Simulation summary

Compound  Space group  Functional  Plasma frequency [eV]  rms electron group velocity at EF [×10⁵ m/s]  ρ0 × λ [×10⁻¹⁶ Ω m²]  ħω_p,min [eV]  ħω_p (max) [eV]  Electrical resistivity times electron mean free path (ρ·λ) for transport along the best axis [×10⁻¹⁶ Ω m²]
In4AuAg  #123  r²SCAN  7.50  12.4  11.5  7.49  7.52  11.3